Simulation summary

Crystal	System	Method	Remark	Thermodynamically stable charge state with E$_{F}$ at the 4H-SiC valence band maximum [e]	Most stable charge state when E$_{F}$ lies at the CBM of 4H-SiC [e]
substitutional C on the Si site with added F near the SiO$_{2}$/4H-SiC{0001} interface	interface 1 (SiO$_{2}$ on the silicon face, (0001), of 4H-SiC), 5.8 Å into the 4H-SiC	DFT-HSE06	one site in one model; shallow levels aren't counted; includes a wider rearrangement of the stack	3	-1